First-principles data

1. NbAs in I41md, +2% biaxial strain in the (110) plane: DFT (PBEsol) strain along the (110) plane normal -0.789 %